Simulation summary

Within optB88-vdW//rev-vdW-DF2, surface decomposition of SiBr$_2$I$_2$* to SiBrI$_2$* + Br* on the Si termination of tetragonal-phase MoSi$_2$(112) (remark: not checked against measurements; an adsorbate has partly split) is found to have a reaction energy (each species adsorbed separately) of -0.51 eV.
tungsten in place of an tantalum atom in amorphous Ru$_{37}$Ta$_{37}$N$_{26}$ (mean of the per-site values) was studied in PBEsol on r2SCAN geometries (remark: not checked against measurements; a learned potential made the glass; only 2 sites gave a value; sites were chosen for an easy hop of the host's atom), where its barrier to hop into a neighbouring Ta vacancy equals 1.62 eV.
Within ωB97M-V/SMD//B3LYP-D4, Si–N bond cleavage in Si(NHSiH$_3$)$_2$(OH)-NHSiH$_3$ (silicon nitride cluster model) via acid hydrolysis with aqueous H$_3$O⁺ (explicit solvation by 3 further H2O, 1 mol dm⁻³ etchant, by an associative mechanism) (remark: this method missed its lab check; ωB97M-V's Si-N barriers are far below those from measured etch rates) is found to have a gas-phase electronic part of the Gibbs energy barrier at 25 °C of -69.2 kJ/mol, a continuum solvation part of the Gibbs energy barrier at 25 °C of 39.2 kJ/mol, a zero-point part of the Gibbs energy barrier at 25 °C of 18.8 kJ/mol, a thermal enthalpy part of the Gibbs energy barrier at 25 °C of -3.7 kJ/mol and an entropic (-TΔS) part of the Gibbs energy barrier at 25 °C of 62.3 kJ/mol.
O$_{i}$ in cubic CoAl (space group Pm$\bar{3}$m, no. 221) (energetically preferred site, O with 2 Co and 4 Al neighbors, H$_2$O as the O source, H$_2$ released) was studied in r2SCAN (remark: not checked against measurements; run without spin, though r2SCAN would give the crystal moments), where its solution energy (without zero-point energy) equals 2.64 eV and its solution energy (with zero-point energy) equals 2.41 eV.
Within HSE06, Ir$_{Ga}$ in monoclinic InGaZnO$_4$ (space group P2/m, no. 10) (cation-ordered cell, M = 0 μB at charge +2, M = 1 μB at charge +1) is found to have a mass-weighted displacement ΔQ between the charge states (+2/+1) of 2.90 amu^½ Å and a largest displacement of an atom between the charge states (+2/+1) of 0.18 Å.
W$_{C}$ in β-SiC (charge state +2, off-center W, free-carrier scattering neglected, defect concentration 1×10²⁰ cm⁻³) was studied in PBEsol (partly with r2SCAN force constants) + T-matrix and Boltzmann transport (remark: the same calculation in r2SCAN missed its lab check on dopants that give free carriers; the defect's scattering is probably a little low; may not be converged in the phonon mesh; from a small supercell, whose images affect the defect strongly), where its lattice thermal conductivity at 200 K equals 144 W/(m K), its lattice thermal conductivity at 400 K equals 103 W/(m K) and its lattice thermal conductivity at 600 K equals 81.4 W/(m K).
the gas-phase abstraction Al(CH3)2Cl + CH3 → Al(CH2)(CH3)Cl + CH4 was studied in PBE0-D3(BJ)//ωB97X-D3(BJ), where its reaction enthalpy at 298 K equals -24.0 kJ/mol.
MoOCl$_4$ adsorbed on CH$_3$-precovered Mo(110) with 7.1 CH$_3$ per nm² (slab cell with a surface area of 1.12 nm²) was studied in r2SCAN+rVV10//rev-vdW-DF2 (remark: the same calculation in rev-vdW-DF2 missed its lab check on clean surfaces; the layer rearranges into a higher form than its reference, and a lower one may exist), where its adsorption energy (negative if bound) equals -3.66 eV.
the gas-phase ion-pair formation e⁻ + WF5(OH) → WF5⁺ + OH⁻ + e⁻ was studied in r2SCAN-D4//ωB97X-D3(BJ) (remark: not checked against measurements), where its thermochemical threshold energy at 0 K equals 11.48 eV.
Within RPBE, the (33$\bar{6}$2) twin boundary of MoP in its WC-type structure (remark: not checked against measurements) is found to have a grain boundary energy of 1.628 J/m².
Within r2SCAN+rVV10, AlCl3 on the clean Ta-terminated (0001) surface of θ-TaN (non-dissociative adsorption, θ = 1.12 nm⁻²) (remark: this method missed its lab check; counts from the monomer, though the vapour can be largely dimers; the surface is metastable, as it has a lower form; at best metastable, as a reacted form is lower in r2SCAN+rVV10) is found to have an adsorption energy (negative if bound) of -2.93 eV.
calcium-doped HfO$_2$ in the polar Pca2_1 phase, Ca on 6.25% of cation sites with compensating V_O on 3.12% of O sites ((001) growth plane, -2% biaxial strain, disorder represented by a single quasi-random Hf$_{30}$Ca$_2$O$_{62}$ supercell) was studied in r2SCAN+rVV10, where its mean Born effective charge of Ca equals 2.57 e, its mean Born effective charge of Hf equals 5.14 e and its mean Born effective charge of O equals -2.57 e.
a pair of neutral Ca and Se atoms in vacuum (lowest-lying state found, measured from the free-atom dissociation limit) was studied in scalar-relativistic PBE0 (remark: not checked against measurements), where its interaction energy (0.25 Å apart) equals 7491.3 eV, its interaction energy (0.3 Å apart) equals 4870.6 eV, its interaction energy (0.35 Å apart) equals 3354.0 eV, its interaction energy (0.4 Å apart) equals 2411.8 eV, its interaction energy (0.45 Å apart) equals 1727.6 eV and its interaction energy (0.5 Å apart) equals 1240.4 eV.
substitutional N on the O site in amorphous Ga-Zn-O (Ga:Zn = 1:5) (in place of an O atom that had two Ga neighbors at 1.82 and 1.84 Å and one Zn neighbor at 1.98 Å) was studied in HSE06 (remark: a learned potential made the glass; not checked against measurements, and a related check on crystals missed; the RPA puts such levels lower in energy; one site in one model), where its transition level below conduction band (+1/-1) equals 1.81 eV.
cubic Sc$_4$Ir$_7$Ge$_6$ (space group Im$\bar{3}$m, no. 229) (crystal structure from r2SCAN) was studied in PBEsol, where its ballistic conductance per area (across the (001) plane) equals 0.287 ×10¹⁵ S/m², its ballistic conductance per area (across the (110) plane) equals 0.307 ×10¹⁵ S/m² and its ballistic conductance per area (across the (111) plane) equals 0.313 ×10¹⁵ S/m².
Au$_{i}$ in orthorhombic ZrO$_2$ (space group Pca2$_1$, no. 29) was studied in HSE06 (remark: a lower state may be missing; spin-orbit coupling matters here, and is left out; the carriers may be the host's own; less sure for a partly filled d or f shell; the host's gap may be too narrow; this method missed its lab check), where its transition level above valence band (+3/+1) equals 1.84 eV and its transition level below conduction band (+3/+1) equals 3.69 eV.
Within rev-vdW-DF2//r2SCAN+rVV10, EtOH adsorbed on a free monolayer of MoS2 (not dissociated, surface concentration 0.72E14 cm-2) (remark: not checked against measurements) is found to have an adsorption energy (negative if bound) of -0.28 eV.
L12 TaIr3 (space group Pm-3m) was studied in r2SCAN+SOC (remark: not checked against measurements), where its Fermi surface area summed over both spins equals 21.2 Å⁻², its mean Fermi velocity equals 7.51 ×10⁵ m/s and its density of states at the Fermi level equals 0.279 states/(eV atom).
the reaction ZnCl* + H* → Zn* + HCl* on W(110) was studied in optB88-vdW//rev-vdW-DF2 (remark: the same calculation in rev-vdW-DF2 missed its lab check; no saddle was found on the path), where its energy of the proposed path's top above the separately adsorbed reactants equals 2.16 eV.
Within r2SCAN+rVV10//rev-vdW-DF2, the reaction Sc(CH3)I2* + H* → ScI2* + CH4* on Al/Sc-terminated Al3Sc(111) (remark: this method puts whole depositions too far uphill) is found to have a reaction energy (each species adsorbed separately) of 0.18 eV.
Within HSE06, Ti on Sc's site in ScAl7N8 (space group Cm) (an ordered alloy) (remark: this method missed its lab check on levels) is found to have a zero phonon line (hole capture at charge 0) of 3.84 eV, a relaxation energy (hole capture at charge 0) of 0.88 eV, a mean phonon energy (hole capture at charge 0) of 88 meV, a lower bound on the Huang Rhys factor (hole capture at charge 0) of 10.0, a classical barrier to nonradiative capture (hole capture at charge 0) of 2.50 eV and an emission peak if radiative (hole capture at charge 0) of 2.96 eV.
Within r2SCAN + T-matrix and Boltzmann transport, P$_{B}$ in cubic BAs (1 × 10²⁰ cm⁻³ defects in the +1 charge state, 1 unpaired electron each, excluding scattering by free carriers) (remark: this method missed its lab check on dopants that give free carriers; leaves out scattering by the defect's spin or reorientation; rough, as its electronic state depends on the k-points) is found to have a lattice thermal conductivity at 300 K (free paths limited by boundaries to 20 nm) of 17.8 W/(m K), a lattice thermal conductivity at 300 K (free paths limited by boundaries to 100 nm) of 43.4 W/(m K) and a lattice thermal conductivity at 300 K (free paths limited by boundaries to 1000 nm) of 73.5 W/(m K).
Within r2SCAN-D4//ωB97X-D3(BJ), the reaction ZrCl$_3$(O$_2$CH)(g) + e⁻ → ZrCl$_3$(g) + O$_2$CH⁻(g) (remark: not checked against measurements) is found to have a thermochemical threshold energy at 0 K of 1.80 eV.
Within RPBE//rev-vdW-DF2, the dissociation of adsorbed N(CH$_3$)$_2$ into adsorbed CH$_3$NCH$_2$ and H on the N/Ti-terminated TiN(100) surface (remark: not checked against measurements) is found to have a reaction energy (each species adsorbed separately) of 1.11 eV.
Within PBE0-D3(BJ)//ωB97X-D3(BJ), gas-phase PtO$_3$ fragmenting into PtO$_2$ and atomic oxygen (remark: not checked against measurements) is found to have a bond dissociation energy at 0 K of 2.66 eV.
the gas-phase reaction BiHMe2 → BiMe2 + H was studied in a collision-limit estimate on ωB97M(2)//PBE0-D3(BJ) (remark: not checked against measurements), where its log10 of an upper bound on the high-pressure rate constant in s⁻¹ (200 °C) equals -10.9, its log10 of an upper bound on the high-pressure rate constant in s⁻¹ (300 °C) equals -6.2 and its log10 of an upper bound on the high-pressure rate constant in s⁻¹ (400 °C) equals -2.8.
Within ωB97M-V/C-PCM//B3LYP-D4, the aqueous cleavage of the Ge-H bond of Ge(SiH3)3-H (a cluster model of SiGe) by water (3 further explicit waters, in pure water, direct path with no adduct) (remark: this method missed its lab check; the change with temperature is unreliable; ωB97M-V's barriers for Ge and SiGe are far above those from measured etch rates) is found to have a log10 of the Eyring rate per bond in s⁻¹ (80 °C, in pure water) of -20.8 and a log10 of the Eyring rate per bond in s⁻¹ (160 °C, in pure water) of -15.9.
An N atom (in C7H12NZr; bonded to 2 C and Zr) of the adsorbed product of the step O-Zr(C5H5)(NMe2)2* → O-ZrH(C5H5)(NMe2)* + MeN=CH2 (earlier: ZrCp(NMe2)3 binds at O-H and loses NMe2 as HNMe2) on hydroxylated α-cristobalite SiO$_2$(101) (single silanols, 4.9 OH/nm²) (θ = 0.61 nm⁻²) was studied in r2SCAN ΔSCF on r2SCAN+rVV10 geometries (remark: not checked against measurements; the product may have lower forms), where its core-level N 1s binding-energy shift (relative to N bonded to 2 C and Zr in gaseous ZrCp(NMe2)3) equals 0.68 eV, its initial-state part of the N 1s shift (relative to N bonded to 2 C and Zr in gaseous ZrCp(NMe2)3) equals 1.29 eV and its final-state (screening) part of the N 1s shift (relative to N bonded to 2 C and Zr in gaseous ZrCp(NMe2)3) equals -0.61 eV.
the gas-phase dissociative electron attachment e⁻ + MoO2Cl2(NMe3) → MoO2Cl(NMe3) + Cl⁻ was studied in PBE0-D3(BJ)//ωB97X-D3(BJ) (remark: not checked against measurements), where its thermochemical threshold energy at 0 K equals -0.23 eV.
NH$_2$ on an otherwise clean Ti(0001) surface (not dissociated, surface concentration 0.84E14 cm-2) was studied in rev-vdW-DF2 (remark: the same calculation in r2SCAN+rVV10 missed its lab check; the program warned about an electronic state; at best metastable, as a reacted form is lower in r2SCAN+rVV10), where its adsorption energy (negative if bound) equals -4.38 eV.
Within rev-vdW-DF2, CH$_2$CHC(a) → CHCHC(a) + H(a) on the Rh(211) facet (remark: not checked against measurements) is found to have a reaction energy (each species adsorbed separately) of -0.27 eV.
the conversion of adsorbed NH$_3$ and adsorbed fluorine into adsorbed NH$_2$ and adsorbed HF on Ni/Si-terminated NiSi(111) was studied in harmonic transition-state theory on optB88-vdW//rev-vdW-DF2 (remark: the same calculation in rev-vdW-DF2 missed its lab check on barriers; a lower minimum than the products' lies just after the saddle), where its log10 of the backward rate constant in s⁻¹ (300 °C, per site at unit coverages) equals 11.7.